Simulation summary

crystal, system, functional, remark, reaction energy for separately adsorbed reactants and products [eV]
the reaction Ru(CH3NC(CH3)NCH2)(Me-amd)* → Ru(Me-amd)* + CH3NC(CH3)NCH2* on Ru(0001), "Me-amd: N,N'-dimethylacetamidinate", rev-vdW-DF2, this method puts whole depositions too far uphill, 0.16
MoCl₄* + Si* → MoCl₃* + SiCl* step on the (110) surface of Mo, -, optB88-vdW//rev-vdW-DF2, this method puts whole depositions too far uphill, 1.07